DFT results

* SrMg2Pd in Cmcm, neutral H interstitial, 32-atom cell, from the pure elements: BEEF-vdW (remark: doubtful: it includes the strain energy of another functional's geometry) formation energy -0.3 eV